ZrPb₆Te₈ (Fm3̄m) was studied in r²SCAN+rVV10 (remark: without LO-TO splitting), where its highest phonon wavenumber at q = 0 (without LO–TO splitting) equals 146 cm^-1.
Within DFT-r2SCAN, TiMgB₄(021) surface (Pmmm) is found to have a WF of 4.0 eV.
CaLiN (Pnma) was studied in DFT-HSE06, where its calculated band gap Eg equals 2.4 eV.
Cu₄MgLi₇Ge₄ (P4̄3m) was studied in r²SCAN+rVV10, where its optical transmission window width above the lowest-energy plasmon equals 0.48 eV, its width of the photon-energy interval showing hyperbolic behaviour equals 0.00 eV, its CIELAB chroma equals 56, its lightness L* equals 47, its CIELAB a* equals 51 and its CIE b* equals -25.
Nb₂BSe (P6₃/mmc) was studied in DFT-r2SCAN, where its volume equals 15 Å³ per atom.
The (001) surface of PdPt4S5 (P42/mmc) was studied in DFT-r2SCAN (remark: may be polar), where its γ_surf equals 1.2 J m-2.
Within Boltzmann equation in r²SCAN, chalcopyrite MgSiAs2 (I-42d) (temperature: 300) is found to have a Tr(κL)/3 (r2SCAN, T = 300 K) of 21.2 W/m·K, a lattice thermal conductivity along the least conductive direction at room temperature (BTE, r2SCAN) of 21.06 W/m·K, a ratio of largest to smallest principal lattice thermal conductivity at room temperature from the phonon Boltzmann equation at the r²SCAN level of 1.02, a mean relative spectral width of the phonon modes at room temperature from Boltzmann transport theory at the r²SCAN level of 0.54 % and a wave-like tunneling fraction of the lattice thermal conductivity at room temperature from the Boltzmann transport equation with r2SCAN of 0.61 %.
A (101) slab of wilkmanite (Ni₃Se₄) (C2/m) was studied in DFT-r2SCAN, where its γ_surf equals 0.3 J m-2.
Within Boltzmann equation in PET-MAD, on a structure that the potential relaxed and DFT didn't, SrKSbO₃ (P2₁3) (temperature: 300) is found to have a mode-averaged relative phonon linewidth ⟨Γ/ω⟩ (MLFF + BTE, 300 K) of 24.19 %.
Within DFT-PBEsol, SnRh₃Mg₆ (P4/mmm) is found to have a shear modulus of 38 GPa and a modulus of elasticity in tension of 97 GPa.
Ni₉Mg₄Ge₆ (P6/mmm) was studied in DFT-r2SCAN, where its total magnetic moment per atom equals 0.0 μB per atom.
Cd₃Ge₂Te₃Se₂ (R3m) was studied in a fit to the RPA's screening (on r²SCAN's bands), where its range-separation parameter μ equals 1.15 Å⁻¹.